Simulation summary

[DFT-r2SCAN] tetragonal LaIrAl₃ (space group I4mm, tetragonal): energy of formation = -0.75 eV per atom
[DFT-r2SCAN] rhombohedral Ca₂RhPt₃ (space group R-3m, rhombohedral), shear strain of +6.75% between the [1-100] and [0001] directions: mean distance to the nearest neighbour = 2.788 Å, shortest distance from Ca to its first shell of neighbours = 3.069 Å, longest distance from Ca to its first shell of neighbours = 3.314 Å
[DFT-PBEsol] tetragonal NiCo₂Cd₃ (space group P4/mmm, tetragonal): volume = 14.4 Å³ per atom
[SevenNet-0+D3(BJ) (machine-learned potential)] Ba2HfS4 (space group I4/mmm), -2.25% biaxial strain in the (001) plane, other dimensions held: energy relative to the unstrained cell = 13.40 meV/atom, mean in-plane stress, positive in tension = -3.759 GPa
[DFT (LDA)] trigonal InGa₄BAs₆ (space group P3m1, trigonal), cell parameters taken from InGa₄BP₆: calculated band gap = 0.00 eV
[DFT-PBEsol] trigonal ScTi (space group P-3m1, trigonal), m/n superlattice, m = 4, n = 4: density of states within about 0.4 eV of the Fermi level = 1.457 states/eV per atom, spin polarisation near the Fermi level = -0.84 %, largest spin moment on one atom = 0.302 μB
[DFT-r2SCAN] hexagonal BaY (space group P-6m2, hexagonal): density of states within about 0.2 eV of the Fermi level = 1.788 states/eV per atom, mean Fermi velocity = 2.047 10⁵ m/s, Drude plasma energy (mean over directions) = 2.767 eV, Drude plasma energy (in the basal plane) = 2.927 eV, Drude plasma energy (along c) = 2.416 eV, resistivity times mean free path, ρλ (mean over directions) = 16.78 10⁻¹⁶ Ω m²
[DFT-PBEsol] CaH4O2BrCl (space group Imm2) (remark: without LO-TO splitting): top optical phonon = 3436 cm⁻¹
[DFT-r2SCAN] hexagonal Ti₃IrGa₅ (space group P-62m, hexagonal): resistivity at 300 K = 129.6 μΩ cm
[DFT-r2SCAN] ZnLaSn (space group P4/nmm), on the lattice of MgLaSn: density of states within about 0.2 eV of the Fermi level = 0.736 states/eV per atom, Drude plasma energy (mean over directions) = 3.210 eV, Drude plasma energy (in the basal plane) = 3.609 eV, Drude plasma energy (along c) = 2.205 eV, resistivity times mean free path, ρλ (mean over directions) = 20.10 10⁻¹⁶ Ω m², resistivity times mean free path, ρλ (in the basal plane) = 17.06 10⁻¹⁶ Ω m²
[DFT-r2SCAN] hexagonal Pt₃Rh (space group P6₃/mmc, hexagonal): volume = 15.0 Å³ per atom
[optB88-vdW] orthorhombic PbSi₄C (space group Imm2, orthorhombic), ε = -3.6% along [010], all other strain components zero (remark: doubtful): energy relative to the unstrained cell = 13.18 meV/atom
[mBEEF] orthorhombic B₅N₃PAs (space group Imm2, orthorhombic): energy of formation = -0.35 eV per atom
[DFT-r2SCAN] cubic Sc₂AgIn (space group Fm-3m, cubic): volume = 21.3 Å³ per atom
[HSE12] HgIn4Sb4S (space group R3m), -1% uniaxial strain along [1-100]: calculated smallest direct gap = 0.333 eV, energy relative to the unstrained cell = 0.732 meV/atom, uniaxial stress, positive in tension = -0.693 GPa
[r2SCAN+D3(BJ)] monoclinic AsSeCl (space group C2/m, monoclinic): volume = 24.5 Å³ per atom
[DFT-PBEsol] tetragonal PtZnAg₂ (space group P4mm, tetragonal), cell parameters taken from PtAuAg₂: resistivity at 300 K = 4.7 μΩ cm
[DFT-PBEsol] monoclinic Rb₂NaRhI₄Br₂ (space group C2/m, monoclinic), at a pressure of 4 GPa (remark: doubtful): mean electronic relative permittivity = 5.895, long-wavelength refractive index (mean over directions) = 2.428
[MEAM (force field)] cubic MnNi₇ (space group Fm-3m, cubic), biaxially strained by -0.75% in the (001) plane: volume = 11.0 Å³ per atom
[BEEF-vdW] orthorhombic HfVCN (space group Pmn2₁, orthorhombic): density of states within about 0.2 eV of the Fermi level = 0.360 states/eV per atom
[DFT (LDA)] Pb3SeTe2 (space group Immm), -1% biaxial strain in the (001) plane: volume = 30.8 Å³ per atom
[DFT-r2SCAN] orthorhombic calcium disulfide (CaS₂) (space group Immm, orthorhombic): lowest optical phonon at the zone centre (negative if imaginary) = 144.1 cm⁻¹
[DFT-PBEsol] hexagonal MoSiC₂ (space group P6₃mc, hexagonal) (remark: without LO-TO splitting): top optical phonon = 778 cm⁻¹
[DD-r2SCANH] trigonal KCu₃Se₂ (space group P-3m1, trigonal): calculated band gap = 2.42 eV